Simulation summary

[PBEsol] Y3GaO6 in Cmc21, at 4 GPa: lowest zone-center optical phonon frequency (negative if imaginary) = 92.73 cm-1
[PBEsol] AuSnSb in P2₁3: volume per atom = 24.3 Å3/atom